[PET-OMat-S (machine-learned potential)] hcp gold, (0001) surface plane, 12.0-Å-thick slab: specific surface energy = 0.61 J m-2; vs observed: Au (Fm-3m): mean surface energy = 1.39 J/m² (at melting point)
[DFT-LDA] GaP (gallium phosphide), (110) surface plane, 9.6-Å-thick slab (remark: doubtful: it includes the strain energy of another functional's geometry): specific surface energy = 1.01 J m-2; vs observed: surface energy = 1.9 J/m² (zinc-blende, (110) face)
[GGA-PBE] ZrSi₂ (zirconium disilicide) [Fddd], (110) surface plane, 4.4-Å-thick slab: specific surface energy = 1.70 J m-2
[LAK] Al3 As2 In2 P3 [R3m], (11-20) surface plane, 8.1-Å-thick slab (remark: doubtful: it includes the strain energy of another functional's geometry): specific surface energy = 0.81 J m-2